Calculated properties

| compound | system | theory | remark | result |
|---|---|---|---|---|
| OH/H-terminated Ge(100)-(2×1) (one of each per dimer, all OH on the same side of the dimer row) | N atom (in C8H25HfN4; bonded to H, 2 C and Hf) of reacted Hf(NMe2)4 (turned into C8H26HfN4O (with H2O from the slab, on Ge and O)), surface concentration Γ = 0.78 nm⁻² | HSE06 ΔSCF on r²SCAN+rVV10 geometries | its lab check passed, but had no case like this; other products may be lower | binding energy Eb of the nitrogen 1s level with respect to the vacuum level of the surface without adsorbates (calibrated to one measured line) 404.64 eV |
| α-cristobalite SiO2(101) surface with 4.9 single silanol groups per nm² | N atom (in Cl3H2NTa; bonded to 2 H and Ta) of the adsorbed product of the step O-TaCl4* + NH3 → O-TaCl3(NH2)* + HCl (earlier: TaCl5 binds at O-H and loses Cl as HCl), surface concentration Γ = 0.61 nm⁻² | r²SCAN ΔSCF on r²SCAN+rVV10 geometries | its lab check passed, but had no case like this; the product may have lower forms | binding energy Eb of the nitrogen 1s level with respect to the vacuum level of the surface without adsorbates (calibrated to one measured line) 404.55 eV |
| clean β-Si3N4(0001) slab | surface N atom (bonded to H and 2 Si; 0.3 Å below the adsorbate-free surface's top heavy atom) beside reacted dicobalt hexacarbonyl tert-butylacetylene (split into C12H9Co2O6 (on N and Si) and H (on N)), surface concentration Γ = 0.67 nm⁻² | r²SCAN ΔSCF on r²SCAN+rVV10 geometries | its lab check passed, but had no case like this; the surface is metastable, as it has a lower form; other products may be lower | binding energy Eb of the nitrogen 1s level with respect to the vacuum level of the surface without adsorbates (calibrated to one measured line) 404.24 eV; N 1s core-level shift with respect to the substrate line 1.60 eV; initial-state contribution to the substrate-referenced nitrogen 1s binding-energy shift 1.47 eV; N 1s XPS shift due to final-state effects, measured from the substrate's own peak 0.13 eV |
| GaAs(110) (clean surface) | N atom (bonded to 2 C and Si, and to Ga of the surface) of intact adsorbed SiMe2(NMe2)2, surface concentration Γ = 0.74 nm⁻² | HSE06 ΔSCF on r²SCAN+rVV10 geometries | its lab check passed, but had no case like this | binding energy Eb of the nitrogen 1s level with respect to the vacuum level of the surface without adsorbates (calibrated to one measured line) 404.39 eV |
| GaN(10-10) (clean surface) | surface N atom (bonded to 3 Ga, and to Mg of the adsorbate; level with the adsorbate-free surface's top heavy atom) beside intact adsorbed MgCp2, surface concentration Γ = 1.01 nm⁻² | HSE06 ΔSCF on r²SCAN+rVV10 geometries | its lab check passed, but had no case like this; partly dissociated, with a bond stretched by over 18% | binding energy Eb of the nitrogen 1s level with respect to the vacuum level of the surface without adsorbates (calibrated to one measured line) 401.33 eV; N 1s core-level shift with respect to the substrate line -0.46 eV |
| clean m-HfO2(-111) | N atom (in C4H12HfN2; bonded to 2 C and Hf, and to Hf of the surface) of the adsorbed product of the step Hf(NMe2)3* → Hf(NMe2)2* + NMe2* (earlier: Hf(NMe2)4 dissociates at its bond to NMe2), surface concentration Γ = 0.76 nm⁻² | r²SCAN ΔSCF on r²SCAN+rVV10 geometries | its lab check passed, but had no case like this; the product may have lower forms | binding energy Eb of the nitrogen 1s level with respect to the vacuum level of the surface without adsorbates (calibrated to one measured line) 403.22 eV |
| bare Ru(0001) | N atom (bonded to 2 H and C, and to Ru of the surface) of intact adsorbed (3-aminopropyl)triethoxysilane, coverage 0.63 per nm² | PBEsol ΔSCF on r²SCAN+rVV10 geometries | its lab check passed, but had no case like this | EB(N 1s) (EF = 0, calibrated to one experimental line) 399.75 eV |
| bare Ir(111) | N atom (bonded to 2 H and C, and to Ir of the surface) of intact adsorbed tBuNH2, coverage 0.98 per nm² | PBEsol ΔSCF on r²SCAN+rVV10 geometries | its lab check passed, but had no case like this | EB(N 1s) (EF = 0, calibrated to one experimental line) 399.54 eV |
| bare Si0.5Ge0.5(100), with buckled dimers (p(2×2)) | N atom (in C2H6N; bonded to 2 C, and to Si of the surface) of reacted Sn(NMe2)4 (split into C6H18N3Sn (on Ge and Si) and C2H6N (on Si)), coverage 0.82 per nm² | PBEsol ΔSCF on r²SCAN+rVV10 geometries | its lab check passed, but had no case like this; one random arrangement of the alloy; other products may be lower | binding energy Eb of the nitrogen 1s level with respect to the vacuum level of the surface without adsorbates (calibrated to one measured line) 403.29 eV |
| adsorbate-free Cu (100) facet | N atom (in NH2; bonded to 2 H, and to 2 Cu of the surface) of the adsorbed product of the step NH3 → NH2* + H* (NH3 dissociates at a bond to H), surface concentration Γ = 0.99 nm⁻² | r²SCAN ΔSCF on r²SCAN+rVV10 geometries | the product may have lower forms | EB(N 1s) (EF = 0, calibrated to one experimental line) 397.55 eV |
| (010) β-Ga2O3 hydroxylated to 5.8 bridging and 5.8 terminal OH/nm² | N atom (in C6H18N3Ti; bonded to 2 C and Ti, and to Ga of the surface) of the adsorbed product of the step O-H* + Ti(NMe2)4 → O-Ti(NMe2)3* + HNMe2, surface concentration Γ = 0.73 nm⁻² | HSE06 ΔSCF on r²SCAN+rVV10 geometries | its lab check passed, but had no case like this; the product may have lower forms | binding energy Eb of the nitrogen 1s level with respect to the vacuum level of the surface without adsorbates (calibrated to one measured line) 402.91 eV |
| TiO2(101) (anatase, clean surface) | N atom (bonded to 3 F, and to Ti of the surface) of intact adsorbed NF3, surface concentration Γ = 0.86 nm⁻² | HSE06 ΔSCF on r²SCAN+rVV10 geometries | its lab check passed, but had no case like this; at best metastable, as a reacted form is lower; less sure, as electrons probably drifted into a level that the hole pulls down | binding energy Eb of the nitrogen 1s level with respect to the vacuum level of the surface without adsorbates (calibrated to one measured line) 413.73 eV |
| OH/H-terminated Si(100)-(2×1) (one of each per dimer, all OH on the same side of the dimer row) | N atom (in C6H19AlN3; bonded to H, 2 C and Al) of reacted Al(NMe2)3 (turned into C6H19AlN3 (with H from the slab, on O)), surface concentration Γ = 0.85 nm⁻² | r²SCAN ΔSCF on r²SCAN+rVV10 geometries | its lab check passed, but had no case like this; the surface is metastable, as it has a lower form; other products may be lower | binding energy Eb of the nitrogen 1s level with respect to the vacuum level of the surface without adsorbates (calibrated to one measured line) 405.81 eV |
| TiN(111) with a full NH adlayer extending the nitrogen sublattice | N atom (in C8H24N4Ta; bonded to 2 C and Ta; accepting an H bond from N; one of 4 alike) of the adsorbed product of the step N-H* + Ta(NMe2)5 → N-Ta(NMe2)4* + HNMe2, surface concentration Γ = 1.08 nm⁻² | PBEsol ΔSCF on r²SCAN+rVV10 geometries | its lab check passed, but had no case like this; an idealized termination; the product may have lower forms; the hole is probably overscreened in this small cell | EB(N 1s) (EF = 0, calibrated to one experimental line) 398.45 eV; N 1s core-level shift with respect to the substrate line 1.02 eV |
| amorphous InGaZnO4 with 6.9 OH per nm² | N atom (in C4H13HfN2O; bonded to 2 C and Hf) of the adsorbed product of the step O-Hf(NMe2)3* + H2O → O-Hf(NMe2)2(OH)* + HNMe2 (earlier: Hf(NMe2)4 binds at O-H and loses NMe2 as HNMe2), coverage 0.86 per nm² | r²SCAN ΔSCF on r²SCAN+rVV10 geometries | its lab check passed, but had no case like this; one small patch, and a learned potential made the glass; the surface is metastable, as it has a lower form; the product may have lower forms | binding energy Eb of the nitrogen 1s level with respect to the vacuum level of the surface without adsorbates (calibrated to one measured line) 402.54 eV |
| hydroxylated wurtzite ZnO(0001) (5.6 bridging OH/nm²) | N atom (bonded to 2 C and Hf, and to Zn of the surface) of intact adsorbed HfCp(NMe2)3, surface concentration Γ = 0.92 nm⁻² | r²SCAN ΔSCF on r²SCAN+rVV10 geometries | its lab check passed, but had no case like this; the slab has an unscreened polarization field; partly dissociated, with a bond stretched by over 18%; the slab's own field lowers the top's lines by roughly 0.2 eV against the substrate's; a bond of the surface opens | binding energy Eb of the nitrogen 1s level with respect to the vacuum level of the surface without adsorbates (calibrated to one measured line) 400.96 eV |
| distorted, bare (100) slab of cubic TaN | surface N atom (bonded to 4 Ta, and to Sn of the adsorbate; 0.3 Å above the adsorbate-free surface's top heavy atom) beside intact adsorbed Sn(NMe2)4, surface concentration Γ = 0.65 nm⁻² | PBEsol ΔSCF on r²SCAN+rVV10 geometries | its lab check passed, but had no case like this; the thin slab distorts; the surface is metastable, as it has a lower form; the slab is probably too thin, so it may be 0.4 eV off; at best metastable, as a reacted form is lower | EB(N 1s) (EF = 0, calibrated to one experimental line) 398.12 eV; N 1s core-level shift with respect to the substrate line -0.52 eV |
| hydroxyl-covered monoclinic ZrO2(-111) with a bridging OH density of 4.5 × 10¹⁴ cm⁻² | N atom (bonded to 2 C and Hf; one of 2 alike) of intact adsorbed Hf(NEtMe)4, surface concentration Γ = 0.75 nm⁻² | PBEsol ΔSCF on r²SCAN+rVV10 geometries | its lab check passed, but had no case like this; at best metastable, as a reacted form is lower; a bond of the surface opens | binding energy Eb of the nitrogen 1s level with respect to the vacuum level of the surface without adsorbates (calibrated to one measured line) 402.02 eV |
| amorphous InGaZn4O7 capped with amorphous Al2O3 | added N atom (bonded to 1 H at 1.00 Å, 1 Ga at 1.88 Å, 1 Al at 1.90 Å and 1 Zn at 1.95 Å; 0.4 Å into the amorphous Al2O3 from the interface) at an O vacancy with added NH (charge 0; at the interface) in a stack | r²SCAN ΔSCF on HSE06 geometries | atoms' shifts narrowly missed their lab check; one small model of the interface; includes a wider rearrangement of the stack; atoms move off their sites | core-level N 1s binding energy (on a scale that puts the mean O 1s line of the amorphous Al2O3 at 531 eV, calibrated to one measured line of each element) 397.38 eV |
| amorphous In3GaZn2O8 capped with amorphous Al2O3 | added N atom (bonded to 4 In at 2.09 to 2.17 Å; 6.8 Å into the amorphous In3GaZn2O8 from the interface) at an O vacancy with added N (charge -1; 6.8 Å into the amorphous In3GaZn2O8 from the interface) in a stack | r²SCAN ΔSCF on HSE06 geometries | atoms' shifts narrowly missed their lab check; one small model of the interface; includes a wider rearrangement of the stack | N 1s photoelectron binding energy Eb (from the a-In3GaZn2O8 valence-band top, scale anchored to one experimental line) 394.36 eV |
| o-phase Hf0.5Zr0.5O2 with W(001) top and bottom electrodes and 6.0 added O per nm² | added N atom (bonded to 4 W at 1.90 to 2.17 Å; in the electrode's outer plane that the polarization points towards) at interstitial N (in the electrode's outer plane that the polarization points towards) in a stack | r²SCAN ΔSCF | atoms' shifts narrowly missed their lab check; one small model of the interface; the stack has a lower, rebuilt form; atoms move off their sites; the oxide's binding energies are probably too high | N 1s core-electron binding energy (CEBE) from the Fermi level, with one-line calibration to experiment 397.50 eV |
| adsorbate-free W (110) facet | N atom (bonded to 2 C and Hf, and to W of the surface) of intact adsorbed HfCp(NMe2)3, surface concentration Γ = 0.88 nm⁻² | RPBE ΔSCF on r²SCAN+rVV10 geometries | its lab check passed, but had no case like this; partly dissociated, with a bond stretched by over 18% | EB(N 1s) (EF = 0, calibrated to one experimental line) 398.52 eV |
| amorphous InGaZnO4 capped with amorphous SiO2 | added N atom (bonded to 1 Si at 1.70 Å, 2 Zn at 1.93 to 2.10 Å and 1 In at 2.12 Å; 0.3 Å into the amorphous InGaZnO4 from the interface) at an O vacancy with 2 N in place of 2 O beside it (charge +5; spin moment 1 μB; 1.4 Å into the amorphous InGaZnO4 from the interface) in a stack | PBEsol ΔSCF on HSE06 geometries | atoms' shifts narrowly missed their lab check; one small model of the interface; the mean of any spin-split line; includes a wider rearrangement of the stack; an unsure alignment; atoms move off their sites; the defect has rebonded away from its first site | N 1s photoelectron binding energy Eb (from the a-InGaZnO4 valence-band top, scale anchored to one experimental line) 395.52 eV |
| NH2/H-terminated AlN(10-10) (one NH2 on each top-layer Al, one H on each top-layer N) | surface N atom (bonded to H and Al, and to Zr of the adsorbate; accepting an H bond from N, donating an H bond to N; level with the adsorbate-free surface's top heavy atom) beside the adsorbed product of the step N-H* + ZrCp(NMe2)3 → N-Zr(C5H5)(NMe2)2* + HNMe2, surface concentration Γ = 1.08 nm⁻² | r²SCAN ΔSCF on r²SCAN+rVV10 geometries | its lab check passed, but had no case like this; the product may have lower forms | binding energy Eb of the nitrogen 1s level with respect to the vacuum level of the surface without adsorbates (calibrated to one measured line) 399.80 eV; N 1s core-level shift with respect to the substrate line -1.07 eV; initial-state contribution to the substrate-referenced nitrogen 1s binding-energy shift -1.07 eV; N 1s XPS shift due to final-state effects, measured from the substrate's own peak 0.00 eV |
| clean NiSi(010) surface (indexed in Pnma with b as the shortest axis) | N atom (in C6H18N3Sn; bonded to 2 C and Sn, and to Si of the surface; N-C 1.48 to 1.49 Å, N-Sn 2.39 Å, N-surface Si 1.86 Å) of reacted Sn(NMe2)4 (split into C6H18N3Sn (on Ni and Si) and C2H6N (on Si)), surface concentration Γ = 0.44 nm⁻² | r²SCAN ΔSCF on r²SCAN+rVV10 geometries | its lab check passed, but had no case like this; the thin slab distorts; the surface is metastable, as it has a lower form; other products may be lower | EB(N 1s) (EF = 0, calibrated to one experimental line) 399.08 eV |
| bare Ti(0001) | N atom (in H3N2; bonded to 2 H and N, and to Ti of the surface) of the adsorbed product of the step N2H4 → NHNH2* + H* (N2H4 dissociates at a bond to H), coverage 0.84 per nm² | RPBE ΔSCF on r²SCAN+rVV10 geometries | its lab check passed, but had no case like this; the product may have lower forms | EB(N 1s) (EF = 0, calibrated to one experimental line) 400.45 eV |
| amorphous SiO2 layer between (001)-oriented TiN electrodes with an additional 1.7 oxygen atoms per square nanometre | N atom (bonded to 5 Ti at 2.04 to 2.11 Å; 2.1 Å from the defect's centre; 2.2 Å into the electrode from the electrode's outer plane) at a Ti vacancy (in the electrode's outer plane) in a stack | LAK ΔSCF on r²SCAN geometries | atoms' shifts narrowly missed their lab check; one small model of the interface | N 1s core-electron binding energy (CEBE) from the Fermi level, with one-line calibration to experiment 396.59 eV; N 1s core-level shift relative to the mean binding energy inside the defect-free electrode -0.58 eV |
| adsorbate-free Pt (111) facet | N atom (in H3N2; bonded to 2 H and N, and to Pt of the surface) of the adsorbed product of the step N2H4 → NHNH2* + H* (N2H4 dissociates at a bond to H), surface concentration Γ = 0.94 nm⁻² | PBEsol ΔSCF on r²SCAN+rVV10 geometries | the program warned about the relaxation's electronic state; the product may have lower forms | EB(N 1s) (EF = 0, calibrated to one experimental line) 400.69 eV |
| adsorbate-free Ni (111) facet | N atom (in H3N2; bonded to 2 H and N, and to Ni of the surface) of the adsorbed product of the step N2H4 → NHNH2* + H* (N2H4 dissociates at a bond to H), surface concentration Γ = 1.20 nm⁻² | r²SCAN ΔSCF on r²SCAN+rVV10 geometries | the product may have lower forms | EB(N 1s) (EF = 0, calibrated to one experimental line) 400.35 eV |
| adsorbate-free Al (111) facet | N atom (bonded to 2 C, and to Al of the surface; one of 2 alike) of intact adsorbed Sn(NMe2)4, surface concentration Γ = 0.91 nm⁻² | RPBE ΔSCF on r²SCAN+rVV10 geometries | its lab check passed, but had no case like this; partly dissociated, with a bond stretched by over 18%; at best metastable, as a reacted form is lower | EB(N 1s) (EF = 0, calibrated to one experimental line) 397.99 eV |
| monoclinic ZrO2(010) between TiN(001) electrodes with 5.5 more O per nm² | N atom (bonded to 1 B at 1.44 Å and 5 Ti at 2.12 to 2.43 Å; bonded to the added B; in the electrode's outer plane) at interstitial B (1.2 Å outside the electrode's outer plane) in a stack | PBEsol ΔSCF on r²SCAN geometries | atoms' shifts narrowly missed their lab check; one small model of the interface; includes a wider rearrangement of the stack | N 1s core-electron binding energy (CEBE) from the Fermi level, with one-line calibration to experiment 397.24 eV; N 1s core-level shift relative to the mean binding energy inside the defect-free electrode -0.16 eV; initial-state component of the N 1s binding-energy shift, referenced to the average peak position inside the electrode in the defect-free structure -0.54 eV; final-state contribution to the N 1s core-level shift relative to the mean line inside the electrode without the defect 0.38 eV |
| hydroxylated α-Al2O3(1-102), with 4.1 terminal OH and 4.1 bridging OH per nm² | N atom (bonded to 2 C, and to Al of the surface) of intact adsorbed pyridine, coverage 0.82 per nm² | r²SCAN ΔSCF on r²SCAN+rVV10 geometries | - | binding energy Eb of the nitrogen 1s level with respect to the vacuum level of the surface without adsorbates (calibrated to one measured line) 404.65 eV |